Calculated properties

DFT (PBE) predicts that ZnCdCa2O4 (space group Cm) has an average Ca-site bond length (4 nearest neighbors) of 2.274 Å.